Within r2SCAN on HSE06 geometries, interstitial F next to interstitial H in monoclinic ZrO2 (space group P21/c) (charge -1, spin 1/2, about C1 symmetry, nucleus: Zr with 7 O at 2.11 to 2.30 Å and 1 H at 2.43 Å, with the most spin) (remark: not checked against measurements; this charge is never the stable one; the sign means little, as η is near 1) is found to have a ⁹¹Zr nuclear quadrupole coupling constant (NQCC) of 15.4 MHz.